Simulation summary

At the r2SCAN level, Er2O2Se in No. 164 shows a Fröhlich coupling constant for holes of 1.91, a hole Fröhlich polaron binding energy E_pol of 100.4 meV, an effective mass of the large hole polaron of 1.152 m_e, a mean LO-phonon energy E_LO of 51 meV, an optical dielectric constant entering the Fröhlich polaron model of 5.09 and a static relative permittivity ε_s entering the polaron model of 13.1.